DFT results

Q: What does hybrid DFT (HSE06) give for O at an interstitial site in amorphous In-Ga-Zn oxide (In:Ga:Zn = 2:3:1 at. ratio) (at a site where it rests at charge 0 as a peroxide ion, with O bonded to In at 2.16 Å, In at 2.26 Å, and O bonded to In at 2.16 Å, In at 2.24 Å, Fermi level at the conduction band minimum, against ½O2) (remark: a learned potential made the glass; not checked against measurements, and a related check on crystals missed; one site in one model)?
A: The formation energy (charge 0) is 1.10 eV and the formation energy (charge -2) is -1.66 eV.

Task: estimate the rev-vdW-DF2 result for surface-bound SiH3SiH on silicon-terminated Mo3Si(110) (remark: this method missed its lab check; an adsorbate has partly split).
Answer: formation energy (against SiH4(g) and H2(g)) -1.75 eV

Task: estimate the r²SCAN+rVV10//rev-vdW-DF2 result for adsorbed CH3C on Si-terminated tetragonal MoSi2(112) (remark: the same calculation in rev-vdW-DF2 missed its lab check).
Answer: formation energy (against CH4(g) and H2(g)) 1.54 eV

Q: What does optB88-vdW//rev-vdW-DF2 give for Ir(CH3C(O)CC(CH3)O)(CO)2 adsorbed on Ir(211) (remark: the same calculation in rev-vdW-DF2 missed its lab check; some starts fell apart, so it may be short-lived)?
A: The formation energy (against Ir(s), CH4(g), H2O(g) and H2(g)) is 5.40 eV.

Task: estimate the DFT (r2SCAN) result for H interstitial near the amorphous HfO2/amorphous InGaZnO4 interface (3.3 Å into the amorphous HfO2 from interface 2, bonded to 1 O at charge +1, bonded to 1 Hf + 1 In at charge -1, Fermi level at the VBM of amorphous InGaZnO4, against H2 molecules) (remark: one site in one model; not checked against measurements).
Answer: formation energy (charge +1) -2.20 eV

Q: What does hybrid DFT (HSE06) give for interstitial N2 in an amorphous In–Ga–Zn oxide with atomic ratio In:Ga:Zn = 3:1:1 (at a site beside a void where it rests at charge 0 as an N2 molecule, with N bonded to no metal, and N bonded to no metal, Fermi level at the conduction band minimum, against N2 gas) (remark: a learned potential made the glass; not checked against measurements; without dispersion; one site in one model)?
A: The formation energy (charge 0) is 1.04 eV.

Task: estimate the r²SCAN+rVV10//rev-vdW-DF2 result for surface-bound CCCC on silicon-terminated CoSi2(111) (remark: the same calculation in rev-vdW-DF2 missed its lab check; the surface itself rearranges).
Answer: formation energy (against CH4(g) and H2(g)) 8.52 eV

Task: estimate the DFT (r2SCAN) result for the Cu adatom on fcc Cu(111) (in a larger cell of 150 sites, ideal cut) (remark: not checked against measurements).
Answer: formation energy (against the bulk) 0.89 eV

Task: estimate the rev-vdW-DF2 result for SiH2 on the (321) surface of molybdenum (remark: this method missed its lab check; some starts fell apart, so it may be short-lived).
Answer: formation energy (against SiH4(g) and H2(g)) -2.13 eV

Task: estimate the RPBE//rev-vdW-DF2 result for Me-amd adsorbed on Al/Ni-terminated NiAl(110) precovered with 5.3 Al(CH3) per nm² (0.94 nm² cell, Me-amd: N,N'-dimethylacetamidinate) (remark: the same calculation in rev-vdW-DF2 missed its lab check on clean surfaces; an adsorbed state may be short-lived).
Answer: formation energy (against CH4(g), NH3(g) and H2(g)) 7.11 eV and change in adsorption energy from the clean surface (positive if weaker) 2.05 eV

Task: estimate the DFT (r2SCAN) result for an interstitial C defect in the near-interface region of a SiO2/4H-SiC(1-100) stack (0.1 Å into the amorphous SiO2 from interface 1, bonded to 1 C + 1 O + 1 Si at charge +2, bonded to 1 C + 3 Si at charge -2, Fermi level at the VBM of 4H-SiC, against graphite) (remark: one site in one model; includes a wider rearrangement of the stack; not checked against measurements).
Answer: formation energy (charge 0) 3.32 eV

Task: estimate the RPBE//rev-vdW-DF2 result for Ru(CH3C(O)CHC(CH2)O)(acac) adsorbed on Ru(10-11) (acac: acetylacetonate) (remark: the same calculation in rev-vdW-DF2 missed its lab check).
Answer: formation energy (against Ru(s), CH4(g), H2O(g) and H2(g)) 13.18 eV

Q: What does RPBE on r²SCAN geometries give for a neutral hafnium vacancy in HfN [Fm-3m] (rich limits set by the pure elements or spontaneous vacancies, ignoring other compounds) (remark: not checked against measurements)?
A: The formation energy (Hf-rich) is 0.77 eV and the formation energy (N-rich) is 0.00 eV.

Q: What does r²SCAN+rVV10//rev-vdW-DF2 give for CHCHCHCCHC adsorbed on Rh(111) (remark: the same calculation in rev-vdW-DF2 missed its lab check; the slab's lower magnetic state isn't used)?
A: The formation energy (against CH4(g) and H2(g)) is 6.41 eV.

Task: estimate the DFT (r2SCAN) result for a single absorbed water molecule in amorphous In2O3 (as H2O or 2 OH) (at a site beside a void where it rests at charge 0 as two hydroxyls, with O bonded to In at 2.20 Å, In at 2.23 Å, and O bonded to In at 2.20 Å, In at 2.35 Å, In at 2.42 Å, Fermi level at the conduction band minimum, against water vapour) (remark: a learned potential made the glass; not checked against measurements, and a related check on crystals missed; without dispersion; one site in one model).
Answer: formation energy (charge 0) -1.63 eV

Task: estimate the RPBE//rev-vdW-DF2 result for CH3C(N)NCH(CH2)CH2 on Al/Co-terminated CoAl(110) (remark: the same calculation in rev-vdW-DF2 missed its lab check).
Answer: formation energy (against CH4(g), NH3(g) and H2(g)) 7.04 eV

Q: What does RPBE//rev-vdW-DF2 give for adsorbed SiClCH3 on Si-terminated tetragonal WSi2(112) (remark: the same calculation in rev-vdW-DF2 missed its lab check)?
A: The formation energy (against CH4(g), SiH4(g), HCl(g) and H2(g)) is -0.58 eV.

Q: What does optB88-vdW//rev-vdW-DF2 give for Al(N(CH3)2)2Cp adsorbed on Al/Ir-terminated IrAl(110) (remark: the same calculation in rev-vdW-DF2 missed its lab check)?
A: The formation energy (against Al(N(CH3)2)2Cp(g)) is -3.38 eV and the formation energy (against Al(s), CH4(g), NH3(g) and H2(g)) is 5.54 eV.

Q: What does r²SCAN+rVV10//rev-vdW-DF2 give for surface-bound CHCHCHCHCCH on PtSi (011) in the b < a < c axis setting, Si-terminated (remark: the same calculation in rev-vdW-DF2 missed its lab check)?
A: The formation energy (against CH4(g) and H2(g)) is 7.18 eV.

Q: What does hybrid DFT (HSE06) give for O-site F in amorphous In-Ga mixed oxide ([In]:[Ga] = 3:1) (at an O site originally bonded to Ga at 1.95 Å, In at 2.14 Å, In at 2.26 Å, In at 2.45 Å, Fermi level at the conduction band minimum, against ½F2 and ½O2) (remark: a learned potential made the glass; not checked against measurements; one site in one model; includes a lasting rearrangement of the glass)?
A: The formation energy (charge -1) is 2.20 eV.

Q: What does DFT (r2SCAN) give for N on O's site in amorphous In-Ga-Zn oxide (In:Ga:Zn = 1:4:1) (at an O site originally bonded to Ga at 1.81 Å, Ga at 1.87 Å, Zn at 1.94 Å, Fermi level at the conduction band minimum, against ½N2 and ½O2) (remark: a learned potential made the glass; not checked against measurements, and a related check on crystals missed; a single hole may be bound too weakly; one site in one model)?
A: The formation energy (charge 0) is 4.63 eV.

Q: What does rev-vdW-DF2 give for TiCl/C54-TiSi2(131) (Si/Ti-terminated, axis convention a < b < c) (remark: this method missed its lab check)?
A: The formation energy (against Ti(s), HCl(g) and H2(g)) is -2.37 eV.

Task: estimate the hybrid DFT (HSE06) result for F at an interstitial site in amorphous In-Ga-Zn oxide (In:Ga:Zn = 5:1:6 at. ratio) (at a site where it rests at charge -1 as a fluoride ion, with F bonded to Zn at 2.20 Å, In at 2.21 Å, In at 2.26 Å, Fermi level at the conduction band minimum, against ½F2) (remark: a learned potential made the glass; not checked against measurements; one site in one model; includes a lasting rearrangement of the glass).
Answer: formation energy (charge -1) -2.83 eV

Task: estimate the RPBE//rev-vdW-DF2 result for cyclo[CCCHCHCH] adsorbed on Si-terminated ZrSi2(021) (axes c < a < b) (remark: the same calculation in rev-vdW-DF2 missed its lab check).
Answer: formation energy (against CH4(g) and H2(g)) 6.75 eV